* palmierite-type Nb$_2$Ba$_3$O$_8$, at 4.5 GPa: M08-SO calculated E$_g$^dir 8.421 eV
* RbKCdTe (F-43m): DFT (PBEsol) calculated E$_g$^dir 1.419 eV
* ordered In$_{0.2}$Ga$_{0.4}$Al$_{0.4}$P (C222$_1$): HSE12s calculated E$_g$^dir 2.267 eV
* GeSiO$_3$ (P2/c): SCAN+rVV10 (remark: doubtful: the cell isn't fully relaxed) calculated E$_g$^dir 3.637 eV
* MgHg$_2$STe$_2$ (I-4m2): HSE06 hybrid DFT calculated E$_g$^dir 0.977 eV
* ordered Sr$_{0.5}$Ca$_{0.5}$HfO$_3$ (P4/mmm), on the lattice of SrPbHf2O6: PBE0@PBE calculated E$_g$^dir 6.603 eV
* SeO2 (Pmc21), at 2 GPa: HSE06+D3 calculated E$_g$^dir 5.594 eV
* Mg$_2$GeTe$_4$ (I-42m): rVV10 calculated E$_g$^dir 0.941 eV
* CsNa2CdF5 (Immm): DFT-LDA calculated E$_g$^dir 4.352 eV
* ordered Mg$_{0.5}$Hg$_{0.5}$S$_{0.25}$Se$_{0.75}$ (R3m), -0.75% uniaxial strain along [1-100]: r2SCAN meta-GGA calculated E$_g$^dir 0.412 eV
* CdSr$_3$O$_4$ (Pm-3m): DD-r2SCANH+SOC calculated E$_g$^dir 3.012 eV
* Sr$_2$CdPBi (P2$_1$/m): r2SCAN+SOC calculated E$_g$^dir 0.321 eV
* LuAsO$_4$ (P2$_1$/c): DD-RSH-CAM calculated E$_g$^dir 5.624 eV
* Cu$_2$SiS$_2$Te (Imm2), on the lattice of Cu2GeS2Te: GW (G₀W₀@HSE06) calculated E$_g$^dir 1.739 eV
* PdS$_6$Br$_2$ (P-1), -0.5% uniaxial strain along [001]: HSE06 hybrid DFT calculated E$_g$^dir 1.958 eV
* Sn2MgO3 (Pmn21): mTASK calculated E$_g$^dir 2.426 eV